First-principles data

Mo3TiN4 in P-6m2 by hybrid DFT (HSE06) => calculated energy band gap 0.0 eV
SnCdTe2 in P3m1 by DD-RSH-CAM with spin-orbit coupling => calculated energy band gap 1.1 eV
ZrScN2 in P6_3/mmc by DFT (r2SCAN) => calculated energy band gap 0.0 eV
Fe2MoSi5 in P-4n2 by hybrid DFT (HSE06) => calculated energy band gap 0.8 eV
AgMgBeAlTe4 in I-4 by DD-RSH-CAM with spin-orbit coupling => calculated energy band gap 2.9 eV
Cs2Te2 in Pbam by hybrid DFT (HSE06) => calculated energy band gap 1.8 eV
Be6Si5O12 in I-43m by DFT (r2SCAN) => calculated energy band gap 5.3 eV
Ir2MgSrO6 in P-31m by hybrid DFT (HSE06) => calculated energy band gap 1.1 eV
OsTiYO6 in P312 by hybrid DFT (HSE06) => calculated energy band gap 2.7 eV
FeCo4Ni in P4/mmm by DFT (r2SCAN) => calculated energy band gap 0.0 eV
K4AgTe3 in I4/mcm by hybrid DFT (HSE06) => calculated energy band gap 0.0 eV
SrCdO2 in R-3m by DFT (r2SCAN) => calculated energy band gap 2.3 eV
PtPbSe3 in Cmcm by hybrid DFT (HSE06) => calculated energy band gap 0.0 eV
FeB-type ZrGe by DFT (r2SCAN) => calculated energy band gap 0.0 eV; vs observed: band gap = 0 eV (metallic, no gap)
Ga2Se5 in P2_12_12 by r²SCANh => calculated energy band gap 1.9 eV
ZnTeO4 in Cmmm by hybrid DFT (HSE06) => calculated energy band gap 2.2 eV
Pt5SbSe3 in P-1 by DFT (r2SCAN) => calculated energy band gap 0.0 eV
ordered In0.5Al0.5Sb in I-42d by hybrid DFT (HSE06) => calculated energy band gap 1.3 eV
InSrBaSbO6 in P2_1 by hybrid DFT (HSE06) => calculated energy band gap 3.2 eV
Hf2Pb3S7 in Cmc2_1 by DD-RSH-CAM with spin-orbit coupling => calculated energy band gap 2.1 eV
AlAgGeTe4 in I-4 by HSE06+D3 => calculated energy band gap 0.7 eV
ScBiO3 in R-3 by hybrid DFT (HSE06) => calculated energy band gap 3.2 eV
Cs2PbGe in C2 by r²SCAN+rVV10 => calculated energy band gap 1.3 eV
NbTi3Zr2CsO13 in P-1 by r²SCANh => calculated energy band gap 4.7 eV